Simulation summary

PtSSe, sheet / RPBE / calculated E_g: 1.57 eV
Ag2GaAlSe4 (I-4) / GGA-PBEsol / E_form: -0.49 eV/atom